DFT results

compound, symmetry, method, result
ordered Sn0.3125Ge0.625Si0.0625, P3m1, DFT (r2SCAN), E_form 0.09 eV atom⁻¹
SrCu2O2, I41/amd, vdW-DF-C09, average volume per atom 14.3 Å3/atom